Computed values

## RhAgCaH$_6$ (F$\bar{4}$3m), -0.75% [001] uniaxial strain
r²SCAN results
theoretical density: 4.965 g cm⁻³
average nearest-neighbor distance ⟨d$_{NN}$⟩: 1.835 Å
shortest Rh–X distance (X in the first shell): 1.651 Å
longest Rh–X distance (X = first-shell neighbor): 1.652 Å
average transverse strain: 0.225 %